Compound & Case & Theory & Remark & Thermodynamic threshold energy at 0 K [eV] \\
\hline
reaction Mo(CO)₃(g) + e⁻ → Mo(CO)₂(g) + CO⁺(g) + 2e⁻ & - & r2SCAN-D4//ωB97X-D3(BJ) & not checked against measurements; a ground state's spin is unsure & 16.63 \\
the gas-phase dissociative ionization e⁻ + Si(O)H(OH) → SiO(OH)⁺ + H + 2 e⁻ & - & CCSD(T)//ωB97X-D3(BJ) & not checked against measurements & 12.85 \\
the gas-phase dissociative electron attachment e⁻ + BrF5 → BrF4 + F⁻ & - & PBE0-D3(BJ)//ωB97X-D3(BJ) & not checked against measurements & -0.96 \\
gas-phase ion-pair formation e⁻ + AsH(NMe2) → As(NMe2)⁺ + H⁻ + e⁻ & - & r2SCAN-D4//ωB97X-D3(BJ) & not checked against measurements & 9.09 \\
the gas-phase dissociative ionization e⁻ + PhCHO → C7H5O (SMILES O=[C]c1ccccc1) + H⁺ + 2 e⁻ & parent molecule: benzaldehyde & CCSD(T)//ωB97X-D3(BJ) & - & 17.46 \\
the gas-phase dissociative electron attachment e⁻ + Si(NMe2)(OEt) → Si(OEt) + NMe2⁻ & - & CCSD(T)//ωB97X-D3(BJ) & not checked against measurements & 3.50 \\
the gas-phase dissociative electron attachment e⁻ + GeH4 → GeH3⁻ + H & - & ωB97M-V//ωB97X-D3(BJ) & not checked against measurements & 1.92 \\
gas-phase dissociative ionization e⁻ + MoO2(OEt) → MoO(OEt) + O⁺ + 2 e⁻ & - & ωB97M-V//ωB97X-D3(BJ) & not checked against measurements & 19.98 \\
gas-phase dissociative ionization e⁻ + SiH3(SiMe3) → SiH3⁺ + SiMe3 + 2 e⁻ & - & r2SCAN-D4//ωB97X-D3(BJ) & not checked against measurements & 11.44 \\
the gas-phase dissociative ionization e⁻ + SbH2(SiH3) → SbH(SiH3) + H⁺ + 2 e⁻ & - & ωB97M-V//ωB97X-D3(BJ) & not checked against measurements & 16.21 \\
gas-phase dissociative electron attachment e⁻ + TiCpCl → TiCl⁻ + Cp & - & r2SCAN-D4//ωB97X-D3(BJ) & not checked against measurements & 3.56 \\
the gas-phase dissociative electron attachment e⁻ + CH2ClBr → CH2Br⁻ + Cl & - & r2SCAN-D4//ωB97X-D3(BJ) & not checked against measurements & 2.52 \\
the gas-phase dissociative ionization e⁻ + SiCpH3 → SiH3⁺ + Cp + 2 e⁻ & - & r2SCAN-D4//ωB97X-D3(BJ) & not checked against measurements & 11.05 \\
gas-phase dissociative electron attachment e⁻ + SnMe3(iPr) → SnMe3⁻ + iPr & - & ωB97M-V//ωB97X-D3(BJ) & not checked against measurements & 1.09 \\
the gas-phase dissociative ionization e⁻ + GeMe2(NH2)2 → GeMe2(NH2)⁺ + NH2 + 2 e⁻ & - & B2GP-PLYP-D3(BJ)//ωB97X-D3(BJ) & not checked against measurements & 9.62 \\
the gas-phase dissociative electron attachment e⁻ + PHBr → PBr⁻ + H & - & CCSD(T)//ωB97X-D3(BJ) & not checked against measurements & 1.75 \\
gas-phase dissociative electron attachment e⁻ + BMe2(AsH3) → BMe2⁻ + AsH3 & - & PBE0-D3(BJ)//ωB97X-D3(BJ) & not checked against measurements; the neutral has a lower form & 0.73 \\
loss of Cl⁻ from IrFCl on gas-phase electron attachment to leave neutral IrF & - & ωB97M-V//ωB97X-D3(BJ) & not checked against measurements; includes a large, rough spin-orbit shift & 0.47 \\
O atom elimination from RuO$_{2}$I$_{2}$ upon gas-phase electron capture to leave the RuOI$_{2}$⁻ anion & - & PBE0-D3(BJ)//ωB97X-D3(BJ) & not checked against measurements & 0.89 \\
the gas-phase dissociative electron attachment e⁻ + As(O)H → AsH + O⁻ & - & r2SCAN-D4//ωB97X-D3(BJ) & not checked against measurements & 3.08 \\
the gas-phase dissociative ionization e⁻ + SnCl3(NiPr2) → SnCl2(NiPr2) + Cl⁺ + 2 e⁻ & - & B2GP-PLYP-D3(BJ)//ωB97X-D3(BJ) & not checked against measurements & 16.14 \\
gas-phase electron–GaOI collision process yielding the GaO⁺ fragment ion, a neutral I atom and 2 free electrons & - & r2SCAN-D4//ωB97X-D3(BJ) & not checked against measurements & 12.53 \\
gas-phase electron–SbFCl collision process yielding the SbCl⁺ fragment ion, a neutral F atom and 2 free electrons & - & PBE0-D3(BJ)//ωB97X-D3(BJ) & not checked against measurements & 12.67 \\
OH⁻ formation from gaseous Ta(OH)$_{2}$ by electron-induced ion-pair dissociation, leaving Ta(OH)⁺ & - & r2SCAN-D4//ωB97X-D3(BJ) & not checked against measurements; a ground state's spin is unsure & 11.00 \\